DFT (r2SCAN) run on tetragonal Fe₆GaSi (P4/mmm) (remark: without LO-TO splitting) finished: highest zone-center phonon frequency = 343 cm⁻¹
r2SCAN+rVV10 run on orthorhombic C₂H₆N₄O₄PRb (Fdd2) (remark: without LO-TO splitting) finished: highest zone-center phonon frequency = 3562 cm⁻¹
DFT (r2SCAN) run on orthorhombic SrCaTi₂O₆ (Pmc2₁) (remark: without LO-TO splitting) finished: highest zone-center phonon frequency = 828 cm⁻¹
DFT (r2SCAN) run on SrAu3Ge (P4/nmm) (remark: without LO-TO splitting) finished: highest zone-center phonon frequency = 228 cm⁻¹
r2SCAN+rVV10 run on orthorhombic SiAs₂ (remark: without LO-TO splitting) finished: highest zone-center phonon frequency = 445 cm⁻¹
DFT (r2SCAN) run on scheelite-type CaCrO₄ (remark: without LO-TO splitting) finished: highest zone-center phonon frequency = 945 cm⁻¹
r2SCAN+rVV10 run on C8H16Au2N8Zn (C2/m) (remark: without LO-TO splitting) finished: highest zone-center phonon frequency = 3514 cm⁻¹
DFT (r2SCAN) run on tetragonal Sc₄SiSe₃ (I4/mmm) (remark: without LO-TO splitting) finished: highest zone-center phonon frequency = 366 cm⁻¹